Computed values

When Cu6Pt (R-3, #148) is calculated with EAM (force field), the arithmetic mean of the Voigt and Reuss shear moduli is 57.80 GPa, the Hill-averaged Young's modulus is 153.1 GPa, the elastic stiffness coefficient c11 is 245.7 GPa, the elastic stiffness coefficient c12 is 105.8 GPa, the elastic stiffness coefficient c13 is 86.21 GPa and the elastic stiffness coefficient c33 is 260.5 GPa.

We ran SevenNet-0+D3(BJ) (machine-learned potential) on YSe2 (P-1) (remark: doubtful: it relaxed to a cell whose proportions differ from the given one's by over 8%) and found that its arithmetic mean of the Voigt and Reuss shear moduli is 16.51 GPa, its Hill-averaged Young's modulus is 45.12 GPa, its Poisson's ratio from the Hill-averaged bulk and shear moduli is 0.366, its longitudinal wave speed cL in a polycrystal is 3.857 km s⁻¹, its transverse elastic wave velocity in the polycrystal is 1.772 km s⁻¹ and its θD^el is 200.7 K.

We ran B3PW91 on Rb6TeSF2 (Fm-3m, #225) and found that its arithmetic mean of the Voigt and Reuss shear moduli is 11.84 GPa, its Hill-averaged Young's modulus is 29.65 GPa, its Poisson's ratio from the Hill-averaged bulk and shear moduli is 0.252, its longitudinal wave speed cL in a polycrystal is 3.156 km s⁻¹, its transverse elastic wave velocity in the polycrystal is 1.817 km s⁻¹ and its θD^el is 187.5 K.

When Ru5NbSi4 (P4/mmm, #123) is calculated with DFT-PBEsol, the arithmetic mean of the Voigt and Reuss shear moduli is 102.8 GPa, the Hill-averaged Young's modulus is 273.6 GPa, the elastic stiffness coefficient c11 is 506.2 GPa, the elastic stiffness coefficient c12 is 140.9 GPa, the elastic stiffness coefficient c13 is 173.4 GPa and the elastic stiffness coefficient c33 is 449.1 GPa.

We ran PET-OMAD-S (machine-learned potential) on ScMo2Al4 (I4/mmm) and found that its arithmetic mean of the Voigt and Reuss shear moduli is 83.38 GPa, its Hill-averaged Young's modulus is 206.3 GPa, its elastic stiffness coefficient c11 is 228.6 GPa, its elastic stiffness coefficient c12 is 93.64 GPa, its elastic stiffness coefficient c13 is 62.83 GPa and its elastic stiffness coefficient c33 is 282.8 GPa.

We ran SevenNet-l3i5+D3(BJ) (machine-learned potential) on lanthanum scandium oxide (P2_1/m, #11) and found that its arithmetic mean of the Voigt and Reuss shear moduli is 42.92 GPa, its Hill-averaged Young's modulus is 111.3 GPa, its Poisson's ratio from the Hill-averaged bulk and shear moduli is 0.296, its longitudinal wave speed cL in a polycrystal is 5.500 km s⁻¹, its transverse elastic wave velocity in the polycrystal is 2.959 km s⁻¹ and its θD^el is 392.7 K.

We ran GAM on LaHS2 (P2_1/m, #11) (remark: doubtful: the cell is unstable against strain in DFT) and found that its arithmetic mean of the Voigt and Reuss shear moduli is 13.68 GPa, its Hill-averaged Young's modulus is 36.89 GPa, its Poisson's ratio from the Hill-averaged bulk and shear moduli is 0.348, its longitudinal wave speed cL in a polycrystal is 4.010 km s⁻¹, its transverse elastic wave velocity in the polycrystal is 1.934 km s⁻¹ and its θD^el is 227.1 K.

We ran SevenNet-0 (machine-learned potential) on ReKCl4F2 (I4/mmm, #139) and found that its arithmetic mean of the Voigt and Reuss shear moduli is 3.23 GPa, its Hill-averaged Young's modulus is 8.63 GPa, its ω_max(Γ) of the simulation cell is 531.6 1/cm and its Poisson's ratio from the Hill-averaged bulk and shear moduli is 0.338.

We ran DFT-PBEsol on AgNa2I3 (C2/m, #12) and found that its arithmetic mean of the Voigt and Reuss shear moduli is 9.96 GPa, its Hill-averaged Young's modulus is 26.21 GPa, its Poisson's ratio from the Hill-averaged bulk and shear moduli is 0.315, its longitudinal wave speed cL in a polycrystal is 2.759 km s⁻¹, its transverse elastic wave velocity in the polycrystal is 1.433 km s⁻¹ and its θD^el is 152.8 K.

When Rh5Ti (Cmmm, #65) is calculated with PET-OMAD-S (machine-learned potential), the arithmetic mean of the Voigt and Reuss shear moduli is 146.3 GPa, the Hill-averaged Young's modulus is 367.0 GPa, the Poisson's ratio from the Hill-averaged bulk and shear moduli is 0.255, the longitudinal wave speed cL in a polycrystal is 6.239 km s⁻¹, the transverse elastic wave velocity in the polycrystal is 3.580 km s⁻¹ and the θD^el is 495.5 K.

When GaAlCa2As2O2 (Cm, #8) is calculated with MACE-MPA-0+D3(BJ) (machine-learned potential), the arithmetic mean of the Voigt and Reuss shear moduli is 37.91 GPa, the Hill-averaged Young's modulus is 96.93 GPa, the ω_max(Γ) of the simulation cell is 707.0 1/cm, the mixing energy relative to CaAlAsO and CaGaAsO in the P63mc structure is 4.407 meV per atom, the Poisson's ratio from the Hill-averaged bulk and shear moduli is 0.278 and the longitudinal wave speed cL in a polycrystal is 5.522 km s⁻¹.

We ran PET-OMat-S (machine-learned potential) on Pt5Ag3Mn (Imm2, #44) and found that its arithmetic mean of the Voigt and Reuss shear moduli is 49.81 GPa, its Hill-averaged Young's modulus is 134.9 GPa, its ω_max(Γ) of the simulation cell is 188.6 1/cm, its mixing energy relative to MnPt8 and MnAg8 in the I4/mmm structure is 25.47 meV per atom, its Poisson's ratio from the Hill-averaged bulk and shear moduli is 0.354 and its longitudinal wave speed cL in a polycrystal is 3.763 km s⁻¹.

We ran DFT-PBEsol on InAlAu2Ti2 (Amm2, #38) and found that its arithmetic mean of the Voigt and Reuss shear moduli is 54.50 GPa, its Hill-averaged Young's modulus is 144.3 GPa, its mixing energy relative to TiAuAl and TiAuIn in the P63/mmc structure is 22.81 meV per atom, its Poisson's ratio from the Hill-averaged bulk and shear moduli is 0.325, its longitudinal wave speed cL in a polycrystal is 4.521 km s⁻¹ and its transverse elastic wave velocity in the polycrystal is 2.305 km s⁻¹.

When SnMgNa2Se4 (I-4, #82) is calculated with PET-OMat-S (machine-learned potential) (remark: doubtful: it relaxed to a cell whose proportions differ from the given one's by over 8%), the arithmetic mean of the Voigt and Reuss shear moduli is 8.26 GPa, the Hill-averaged Young's modulus is 22.26 GPa, the elastic stiffness coefficient c11 is 42.50 GPa, the elastic stiffness coefficient c12 is 21.59 GPa, the elastic stiffness coefficient c13 is 22.01 GPa and the elastic stiffness coefficient c33 is 22.29 GPa.

We ran PET-OMat-S (machine-learned potential) on Cu4PbGeS4Se2 (Cm) and found that its arithmetic mean of the Voigt and Reuss shear moduli is 21.88 GPa, its Hill-averaged Young's modulus is 58.61 GPa, its ω_max(Γ) of the simulation cell is 317.3 1/cm, its mixing energy relative to Cu2GeS2Se and Cu2PbS2Se in the Imm2 structure is 11.24 meV per atom, its Poisson's ratio from the Hill-averaged bulk and shear moduli is 0.339 and its longitudinal wave speed cL in a polycrystal is 4.096 km s⁻¹.

We ran PET-OMat-S (machine-learned potential) on Y2MnGa3 (P63/mmc) and found that its arithmetic mean of the Voigt and Reuss shear moduli is 45.13 GPa, its Hill-averaged Young's modulus is 111.2 GPa, its elastic stiffness coefficient c11 is 127.5 GPa, its elastic stiffness coefficient c12 is 41.42 GPa, its elastic stiffness coefficient c13 is 36.88 GPa and its elastic stiffness coefficient c33 is 136.0 GPa.